Simulation summary

Crystal  Space group  System  Theory  Result
AlNaSi  Cmme, no. 67  V_Na^0, 24-atom simulation cell, -1% equibiaxial strain parallel to (110)  revTPSS  electronic density of states near the Fermi level (within about 0.4 eV) 0.183 states/eV per atom
BaTaO3  Pm-3m  -  revTPSS  electronic density of states near the Fermi level (within about 0.4 eV) 0.228 states/eV per atom
InMo6Se8 Chevrel phase  -  S_Se (3-fold site), 1 of 16 replaced  WC  electronic density of states near the Fermi level (within about 0.4 eV) 0.549 states/eV per atom
Rh2Y  Fd-3m, no. 227  La_Y, 25% La doping  DFT-PBE  electronic density of states near the Fermi level (within about 0.4 eV) 0.681 states/eV per atom
CoNi3Si8  P4/mmm  Fe substituting for Ni (site 1 of 2), 1 in 12  DFT-PBE  electronic density of states near the Fermi level (within about 0.4 eV) 0.204 states/eV per atom
ordered Sn0.5Ge0.5  P3m1, no. 156  -  DFT-PBEsol  electronic density of states near the Fermi level (within about 0.4 eV) 0.148 states/eV per atom
ordered Ba0.5Sr0.5Hf3O6  R3m, no. 160  -  DFT-PBE  electronic density of states near the Fermi level (within about 0.4 eV) 0.471 states/eV per atom; mixing energy relative to BaHf3O6 and SrHf3O6 in the R3m structure 4.818 meV/atom
NaYBi  I4/mmm  Mg substituting for Bi, 25% Mg  DFT-r2SCAN  electronic density of states near the Fermi level (within about 0.4 eV) 0.598 states/eV per atom